Calculated properties

Task: estimate the DFT-LDA result for substitutional W on the Co site in L21 AlCo2Fe (site fraction 1/16).
Answer: density of states within about 0.4 eV of the Fermi energy 0.724 states/eV per atom, spin polarization around the Fermi energy -34.41 %, M_tot per cell 35.76 μ_B and largest atomic spin magnetic moment 2.623 μ_B

Q: What does DFT (PBEsol) give for L10 AlMn?
A: The density of states within about 0.4 eV of the Fermi energy is 0.593 states/eV per atom, the spin polarization around the Fermi energy is -39.56 % and the largest atomic spin magnetic moment is 2.289 μ_B.
Experimentally, AlMn (τ, P4/mmm) has an ordered moment of 1.94 μB (for Mn).

Task: estimate the HSE06 hybrid DFT result for substitutional Zn on the In site in hexagonal Hf10In3Sb3 (P-62m, #189) (site fraction 1/6).
Answer: density of states within about 0.4 eV of the Fermi energy 0.441 states/eV per atom

Task: estimate the HSE06 hybrid DFT result for substitutional Mo on the Hf site in trigonal Hf2S (P-3m1, #164) (site fraction 1/18).
Answer: density of states within about 0.4 eV of the Fermi energy 0.341 states/eV per atom

Q: What does revTPSS give for tetragonal CdSn4Te5 (I4/m, #87) (remark: doubtful)?
A: The density of states within about 0.4 eV of the Fermi energy is 0.158 states/eV per atom.

Q: What does r²SCAN+rVV10 give for Cr substituting for Ru (site 1 of 2) in PbSnRu2O6 (R3) (1 in 6)?
A: The density of states within about 0.4 eV of the Fermi energy is 0.379 states/eV per atom, the spin polarization around the Fermi energy is -72.94 %, the M_tot per cell is 7.997 μ_B and the largest atomic spin magnetic moment is 2.542 μ_B.

Task: estimate the r2SCAN meta-GGA result for monoclinic Ag11Al18Ca12Pd (Cm, #8).
Answer: density of states within about 0.4 eV of the Fermi energy 0.447 states/eV per atom

Task: estimate the vdW-DF-C09 result for a neutral H interstitial in Sr3Ir4Sn4 (I-42m) (33-atom cell).
Answer: density of states within about 0.4 eV of the Fermi energy 0.436 states/eV per atom

Task: estimate the SCAN+rVV10 result for a neutral B interstitial defect in monoclinic BiSc4SeTe2 (P2/m, #10) (supercell size: 32 atoms).
Answer: density of states within about 0.4 eV of the Fermi energy 0.550 states/eV per atom

Task: estimate the r2SCAN meta-GGA result for orthorhombic Ca2Ga4IrPd3 (C222, #21).
Answer: density of states within about 0.4 eV of the Fermi energy 0.402 states/eV per atom

Task: estimate the r2SCAN meta-GGA result for Fe substituting for Au in Ni3AuO (Pm-3m) (1 in 7).
Answer: density of states within about 0.4 eV of the Fermi energy 0.853 states/eV per atom, spin polarization around the Fermi energy -19.23 %, M_tot per cell 5.841 μ_B and largest atomic spin magnetic moment 3.421 μ_B

Task: estimate the MVS result for hexagonal Ga3Mg3Ru2 (P-62m, #189).
Answer: density of states within about 0.4 eV of the Fermi energy 0.448 states/eV per atom

Task: estimate the r²SCAN+SOC result for AlB2-type B2Zr.
Answer: density of states within about 0.4 eV of the Fermi energy 0.089 states/eV per atom

Q: What does HSE06 hybrid DFT give for monoclinic CaGe2Rh (C2/m, #12)?
A: The density of states within about 0.4 eV of the Fermi energy is 0.393 states/eV per atom.

Task: estimate the rVV10 result for trigonal PbS2Sn (P3m1, #156).
Answer: density of states within about 0.4 eV of the Fermi energy 0.046 states/eV per atom

Task: estimate the r2SCAN meta-GGA result for orthorhombic Cr2FePtZr8 (C222, #21).
Answer: density of states within about 0.4 eV of the Fermi energy 1.100 states/eV per atom and spin polarization around the Fermi energy -5.18 %

Task: estimate the DFT (PBEsol) result for Ti3IrPdIn3 (P-6).
Answer: density of states within about 0.4 eV of the Fermi energy 0.745 states/eV per atom

Q: What does r2SCAN meta-GGA give for hexagonal Ge2NiTa6 (P-62m, #189) (remark: doubtful: the average over energy may be far from the value at the Fermi level itself, and can even change the other way)?
A: The density of states within about 0.4 eV of the Fermi energy is 0.530 states/eV per atom.

Task: estimate the DFT (PBEsol) result for substitutional Ga on the In site in monoclinic InPd3Sn2 (C2/m, #12) (site fraction 1/6).
Answer: density of states within about 0.4 eV of the Fermi energy 0.434 states/eV per atom

Task: estimate the DFT-LDA result for a neutral P monovacancy (site 2 of 3) in monoclinic P4Se3Y8 (C2/m, #12) (supercell size: 30 atoms).
Answer: density of states within about 0.4 eV of the Fermi energy 0.452 states/eV per atom

Task: estimate the HSE06 hybrid DFT result for substitutional Pt on the Pd site in hexagonal LaPPd (P6_3/mmc, #194) (site fraction 1/8) (remark: doubtful).
Answer: density of states within about 0.4 eV of the Fermi energy 0.210 states/eV per atom

Task: estimate the HSE06 hybrid DFT result for tetragonal NPdVZr2 (P4/mmm, #123) (remark: doubtful: the cells may be in different spin or electronic states, so their differences needn't come from the stated change).
Answer: density of states within about 0.4 eV of the Fermi energy 0.577 states/eV per atom

Task: estimate the r²SCAN+rVV10 result for orthorhombic ordered In1.5Ga1.5S4 (Imm2, #44).
Answer: density of states within about 0.4 eV of the Fermi energy 0.270 states/eV per atom

Q: What does DFT (PBEsol) give for tetragonal Al2MoNi9 (P4/mmm, #123)?
A: The density of states within about 0.4 eV of the Fermi energy is 0.675 states/eV per atom, the polycrystalline shear modulus in the Voigt-Reuss-Hill approximation is 106.0 GPa, the E_VRH is 274.0 GPa, the second-order elastic constant C11 is 310.8 GPa, the second-order elastic constant C12 is 174.0 GPa and the second-order elastic constant C13 is 177.8 GPa.

Task: estimate the DFT (PBEsol) result for neutral Al on the Pt site (4-fold site) in tetragonal Al4Ca2CuPt3 (P-4m2, #115) (supercell size: 30 atoms) (remark: doubtful: it relaxed to a cell whose proportions differ from the given one's by over 8%).
Answer: density of states within about 0.4 eV of the Fermi energy 0.471 states/eV per atom

Q: What does r2SCAN meta-GGA give for Ta substituting for Ti (3-fold site) in Ti8SiC3 (R-3m) (1 in 16)?
A: The density of states within about 0.4 eV of the Fermi energy is 0.666 states/eV per atom.

Task: estimate the HSEsol result for substitutional Nb on the Zr site in tetragonal CuNiSi2Zr (I-4m2, #119) (site fraction 1/5).
Answer: density of states within about 0.4 eV of the Fermi energy 0.213 states/eV per atom

Q: What does N12 give for substitutional Sn on the Bi site in tetragonal BBi2Sc4 (I4/mmm, #139) (site fraction 1/10)?
A: The density of states within about 0.4 eV of the Fermi energy is 0.598 states/eV per atom.

Task: estimate the DFT (PBEsol) result for tetragonal O6TaTi2 (P4_2/mnm, #136).
Answer: density of states within about 0.4 eV of the Fermi energy 0.508 states/eV per atom, spin polarization around the Fermi energy 31.39 % and largest atomic spin magnetic moment 0.259 μ_B

Q: What does rev-vdW-DF2 give for monoclinic ordered Sn0.5Ge0.5Se2 (P2_1/m, #11)?
A: The density of states within about 0.4 eV of the Fermi energy is 0.330 states/eV per atom.

Q: What does AM05 give for substitutional Fe on the Co site in trigonal CoS (P-3m1, #164) (site fraction 1/18)?
A: The density of states within about 0.4 eV of the Fermi energy is 0.887 states/eV per atom.

Task: estimate the r²SCAN+SOC result for hexagonal CoSn2Zr6 (P-62m, #189).
Answer: density of states within about 0.4 eV of the Fermi energy 0.971 states/eV per atom